DFT results

| crystal | symmetry | case | method | remark | d(Ba–O) of the most stretched bond at tensile strain ε = 0% [Å] | d(Ba–O) of the most stretched bond at tensile strain ε = 1% [Å] | d(Ba–O) of the most stretched bond at tensile strain ε = 2.5% [Å] | d(Ba–O) of the most stretched bond at tensile strain ε = 5% [Å] | d(Ba–O) of the most stretched bond at tensile strain ε = 7.5% [Å] | d(Ba–O) of the most stretched bond at tensile strain ε = 8.1% [Å] |
|---|---|---|---|---|---|---|---|---|---|---|
| BaTiO3 | P4mm | tetragonal perovskite structure, in tension along [001], other stresses relaxed | r2SCAN | in r2SCAN the structure is unstable, or nearly so, even before it's strained | 2.813 | 2.809 | 2.803 | 2.796 | 2.791 | 2.790 |